Simulation summary

[ωB97X-D3(BJ)] the gas-phase protolysis SiH3N(CH3)2 + HN(CH3)2 → SiH2(N(CH3)2)2 + H2: reaction entropy at 298 K and 1 bar = -54.6 J/(mol K), zero-point contribution to the reaction enthalpy = -18.8 kJ/mol